First-principles data

At the BEEF-vdW level, Ir1 La3 Ni2 Sn3 (10-10) (P-62m) (film thickness 6.4 Å) shows an E_vac − EF of 2.86 eV.
At the DFT-PBEsol level, the (100) surface of TaVMo (P4/nmm) (4.7 Å film) shows an E_vac − EF of 3.77 eV.
According to HISS, the (110) surface of ZrNi5Al4 (P4/mmm) (4.1 Å film) has an E_vac − EF of 4.42 eV.
At the hybrid DFT (HSE06) level, Ir4 Ni1 W5 (101) (P4/mmm) (film thickness 10.8 Å) shows an E_vac − EF of 4.46 eV.
According to DFT (r2SCAN), Cu2 Ir1 Mg4 (0001) (R-3m) (film thickness 14.1 Å) has an E_vac − EF of 3.39 eV.
At the r2SCAN+SOC level, the (110) surface of WRu3Al2 (P4/mmm) (8.5 Å film) shows an E_vac − EF of 4.89 eV.
According to r2SCAN+SOC, Ir1 Mg2 Zn2 (001) (C2/c) (film thickness 6.6 Å) has an E_vac − EF of 3.59 eV.
At the hybrid DFT (HSE06) level, L10 AuCu (101) (P4/mmm) (film thickness 6.6 Å) shows an E_vac − EF of 4.87 eV.
At the hybrid DFT (HSE06) level, the (110) surface of Pt5Pd3 (P4/mmm) (3.9 Å film) shows an E_vac − EF of 5.58 eV.
According to DFT-PBEsol, Al1 Cu4 Y5 (110) (P4/mmm) (film thickness 9.7 Å) has an E_vac − EF of 3.34 eV.
According to r2SCAN+D3(BJ), Al2 Mo1 (001) (Cmcm) (film thickness 9.2 Å) has an E_vac − EF of 4.32 eV.
At the DFT-PBEsol level, Co1 Fe2 Ni1 (110) (Pmmm) (film thickness 8.1 Å) shows an E_vac − EF of 5.02 eV.
According to DFT (r2SCAN), Nb2 Si1 (100) (I4/mcm) (film thickness 9.2 Å) has an E_vac − EF of 3.50 eV.
According to r2SCAN+rVV10, the (100) surface of Ni2ZrGe2 (P4/nmm) (7.6 Å film) has an E_vac − EF of 4.24 eV.
According to DFT (r2SCAN), a (100)-cut slab of Ca2 In1 Ir2 (roughly 10 angstroms thick, using the ordered phase's crystallographic axes, outermost calcium atoms replaced by strontium) has an E_vac − EF of 2.44 eV.
According to DFT-PBEsol, Al1 Ga1 Pt2 Sr1 (100) (I-4m2) (film thickness 10.5 Å) has an E_vac − EF of 3.75 eV.
According to mBEEF, Hf1 N4 Nb1 Ta2 (11-20) (P3m1) (film thickness 4.5 Å) has an E_vac − EF of 4.03 eV.
According to BEEF-vdW, Mo1 Ta3 (001) (Imma) (film thickness 9.2 Å) has an E_vac − EF of 5.01 eV.
According to DFT-PBEsol, the (010) surface of Ag6ZnGa5 (C2/m) (13.1 Å film) has an E_vac − EF of 4.36 eV.
At the DFT (r2SCAN) level, a (100) film of Sc2Te (about 8 Å thick, with In for the outermost Sc) shows an E_vac − EF of 4.10 eV.
At the DFT-PBEsol level, the (010) surface of MnPt6Zn5 (Cmmm) (6.0 Å film) (remark: not the ground state) shows an E_vac − EF of 4.86 eV.
According to DFT-PBEsol, an arsenic substitutional on sulfur (AsS) (site 4 of 4) in a sheet of ordered W₀.₂Mo₀.₈S₀.₈Se₁.₂ (doped with 25% arsenic) (remark: doubtful) has an E_vac − EF of 5.56 eV.
According to DFT (r2SCAN), C1 Ga1 V2 (11-20) (R3m) (film thickness 4.3 Å) has an E_vac − EF of 4.16 eV.
At the TM level, Ag1 Al5 Ni4 (101) (P4/mmm) (film thickness 11.3 Å) shows an E_vac − EF of 4.38 eV.
According to hybrid DFT (HSE06), Mo6 Ta1 (100) (I4/mmm) (film thickness 6.3 Å) (remark: doubtful: the cells may differ in a second way, such as a distortion that only some of them made, so their differences needn't come from the stated change) has an E_vac − EF of 3.82 eV.
At the DFT-PBEsol level, a (010) film of MgCoGa2 (about 7 Å thick (on the ordered crystal's own axes), with Sn for the outermost Ga) shows an E_vac − EF of 4.61 eV.
According to DFT-PBEsol, the (10-10) surface of Y3Au5 (P-62m) (18.9 Å film) has an E_vac − EF of 3.53 eV.
At the DFT-PBEsol level, a (10-10)-cut slab of Ca2 Ga6 Y1 (~13 Å thick ({11-20} of the parent hexagonal lattice)) shows an E_vac − EF of 4.10 eV.
According to r2SCAN+rVV10, Ba4 Cu1 Pd1 Zn2 (11-20) (P-6m2) (film thickness 11.2 Å) has an E_vac − EF of 2.59 eV.
According to DFT (r2SCAN), Au2 Mg1 Y1 Zn2 (11-20) (P-3m1) (film thickness 6.7 Å) has an E_vac − EF of 4.16 eV.
According to DFT-PBEsol, the (110) surface of Rh4NiIn5 (P4/mmm) (8.8 Å film) has an E_vac − EF of 4.63 eV.
According to HSE03, Ge2 Nb3 (100) (P4/mbm) (film thickness 10.2 Å) has an E_vac − EF of 4.26 eV.